We ran LDA on Pca2₁ Hf0.5Zr0.5O2 with 12.5% Al on cation sites and 6.25% F on anion sites (stress-free, one Hf14Zr14Al4O60F4 SQS, most favourable unconstrained ferroelectric reversal path identified in a cell of 32 f.u.) (remark: not checked against measurements; a more distorted form of the stress-free polar phase is lower) and found that its switching barrier is 37.5 meV per formula unit.

When a recoiling Si atom in SiC [P63mc] (4H polytype, on one of the polytype's inequivalent sites, bonded to 4 C, 192-atom cell at 0 K, kicked along [0.83 -1 0.17 -0.06], 51° from pointing at a bonded neighbour, on a line that passes 0.6 Å from the C atom 3.6 Å ahead, one trajectory after a recoil of 51.4 eV) is calculated with r²SCAN molecular dynamics, the distance of the struck atom from its site (at 3.6 fs) is 0.67 Å, the distance of the struck atom from its site (at 4.82 fs) is 0.88 Å, the distance of the struck atom from its site (at 7.34 fs) is 1.31 Å, the distance of the struck atom from its site (at 11.4 fs) is 1.93 Å, the distance of the struck atom from its site (at 16.18 fs) is 2.46 Å and the distance of the struck atom from its site (at 24.53 fs) is 2.79 Å.

When 1-hexene adsorbed on bare (110) face of molybdenum (simulation cell cross-section 1.12 nm²) is calculated with transition-state theory on optB88-vdW//r²SCAN+rVV10 (remark: not checked against measurements), the Arrhenius activation energy of molecular desorption (250 °C) is 1.99 eV, the log10 of the rate constant of molecular desorption in s⁻¹ (150 °C) is -4.7, the log10 of the rate constant of molecular desorption in s⁻¹ (250 °C) is -0.1, the log10 of the rate constant of molecular desorption in s⁻¹ (350 °C) is 2.9 and the log10 of the rate constant of molecular desorption in s⁻¹ (450 °C) is 5.1.

We ran ωB97M-V//ωB97X-D3(BJ) on the gas-phase dissociation GaMe2(SH)⁻ → GaMe(SH) + CH3⁻ (remark: not checked against measurements) and found that its dissociation energy at 0 K is 3.31 eV.

When the reaction O-H* + Ru(cymene)(chd) → O-Ru(chd)(cymene·H)* (Ru(cymene)(chd) = (1,3-cyclohexadiene)(p-cymene)ruthenium) at a full inhibitor layer of bis(dimethylamino)dimethylsilane (bound by SiMe2(NMe2)2 + H* → SiC4H12N* + C2H7N; 2.1 per nm²), less one molecule per cell, on amorphous SiO2 with 4.1 OH/nm² (simulation cell cross-section 1.45 nm²) is calculated with r²SCAN+rVV10 (remark: one patch of a glass that a learned potential made; the reference layer relaxed to a lower form; the slab has a lower form), the reacting H-C distance at the transition state is 1.32 Å, the reacting Ru-O distance at the transition state is 3.76 Å, the reacting O-H distance at the transition state is 1.41 Å and the reacting Ru-C distance at the transition state is 2.43 Å.

When H2O adsorbed on amorphous Si3N4 with 4.3 NH2 and 4.3 NH per nm² (coverage 0.86 per nm², intact) is calculated with CCSD(T)-corrected RPA+rSE//r²SCAN+rVV10 (remark: not checked against measurements; one small patch, and a learned potential made the glass; the surface is metastable, as it has a lower form), the adsorption energy (negative if bound) is -0.68 eV.

We ran ωB97M(2) with measured sublimation enthalpies on the IrF6/CH3CH(CH3)OH process for Ir, IrF6(g) + 3 CH3CH(CH3)OH(g) → Ir(s) + 3 CH3C(CH2)OH(g) + 6 HF(g) (remark: the same calculation in ωB97M-V missed its lab check) and found that its reaction enthalpy at 298 K is -3.63 eV.

When the reaction HBr(g) → Br(surface) + 1/2 H2(g) on initially unpassivated platinum (111) surface with bromine adsorbed to an areal density of 11.2 atoms/nm² (0.80 nm^2 surface supercell) is calculated with r²SCAN+rVV10 (remark: this method missed its lab check; a rebuilt layer, which a real surface needn't reach; r2SCAN+rVV10's magnetism here may be an artefact), the mean reaction energy (from zero up to this coverage) is -0.68 eV.

We ran HSE06 on r²SCAN geometries (VASP) on Sc on Ga's site at the antiphase boundary on (110) in GaP [F-43m] (after sliding sideways from the ideal structure, charge 0, relative to its site in the bulk) (remark: not checked against measurements; the reference site may not be converged) and found that its site energy (0.9 Å from the fault's middle, beside 3 P and 1 Ga) is 0.793 eV and its site energy (2.9 Å from the fault's middle, beside 4 P) is -0.165 eV.

When CH2NC surface species on a CoSi2(111) slab with silicon termination is calculated with RPBE//rev-vdW-DF2 (remark: the same calculation in rev-vdW-DF2 missed its lab check), the formation energy (against CH4(g), NH3(g) and H2(g)) is 4.32 eV.

When interstitial N at the Σ7 (321)[-111] symmetric tilt grain boundary in CsCl-type NiAl (areal solute density 1.09 atoms/nm²) is calculated with r²SCAN + Landauer transport (remark: this method missed its lab check on pure metals' clean boundaries; may not be converged), the specific resistance added to the clean boundary's is 0.143 fΩ m², the specific resistance is 0.882 fΩ m², the mean electron reflection probability is 47.9 % and the Landauer conductance per area is 0.5432 ×10¹⁵ S/m².

When the Al vacancy on Al/Au-terminated fluorite AuAl2(110) (bulk-terminated surface) is calculated with r²SCAN (remark: not checked against measurements; this ideal face wouldn't be stable in equilibrium), the Vineyard attempt frequency (along [-110]) is 6.0 THz and the magnitude of the saddle's imaginary frequency (along [-110]) is 1.8 THz.

We ran r²SCAN+rVV10 on the band of the Si-H stretch of SiH3 bonded to Sn (one mode per cell) at the reacting site after the step SiH4(g) → SiH3* + H* (at the two atoms of one dimer (bare Si and bare Sn)) on bare silicon (001) surface with a 2×1 reconstruction (supercell cross-section 2.4 nm²) (remark: not checked against measurements; this method's intensities are noisy on Si and Ge, and weak ones by twofold or more; the product may have lower forms) and found that its infrared intensity (per cell, field normal to the surface) is 29 km/mol.

We ran rev-vdW-DF2 on MoO(NH2)(OH)* dissociation to MoO(NH2)* + OH* on β-Mo2N(001) (Mo/N termination) and found that its Mo-O distance in the transition state (breaking bond) is 3.06 Å, its magnitude of the transition state's imaginary frequency (rigid slab) is 111 cm-1, its net Bader charge on the adsorbate in the transition state is -1.14 e and its zero-point correction to the forward barrier is -0.04 eV.

We ran harmonic transition-state theory on rev-vdW-DF2 on cyclo[C(CH2CH3)(SiCl2)CHCHCHCH]* dissociation to (EtCp)* and SiCl2* over Ru/Si-terminated RuSi(110) in the CsCl structure (remark: this method missed its lab check on barriers) and found that its log10 of the forward rate constant in s⁻¹ (200 °C) is 2.5, its log10 of the forward rate constant in s⁻¹ (300 °C) is 4.5, its log10 of the forward rate constant in s⁻¹ (400 °C) is 6.0 and its log10 of the backward rate constant in s⁻¹ (300 °C, per site at unit coverages) is 3.4.

We ran ωB97M-V/SMD//B3LYP-D4 with no outer waters on [SbCl(OH)2](aq) (trigonal pyramid, spin singlet) and found that its intrinsic atomic orbital charge on Sb is 1.55 e, its intrinsic atomic orbital charge on the Cl ligand is -0.51 e, its mean intrinsic atomic orbital charge per hydroxide ligand is -0.52 e and its intrinsic atomic orbital charge on the most positive H is 0.398 e.